Simulation summary

copper gallium diselenide (CuGaSe₂) (space group P3m1, No. 156) / LDA / density of states within about 0.2 eV of the Fermi level: 0.179 states/eV per atom / mean Fermi velocity: 2.851 10⁵ m/s
Cu2 Ga1 S4 Sc1 (space group I4̄, No. 82) / PBEsol / volume: 19.3 Å³ per atom